Calculated properties

Cu2SnGeP4 (I-4)
functional: PBEsol
volume per atom: 19.5 Å³/atom